DFT results

crystal  symmetry  functional  mass density [g/cm^3]  decomposition energy (negative if stable) [meV atom⁻¹]  cohesive energy Ec [eV atom⁻¹]
La2MgRuO6  P21/c, #14  DFT-r2SCAN  6.71  -26  6.17
Li3SbO4  P2/c, #13  r²SCAN+rVV10  4.61  -47  4.45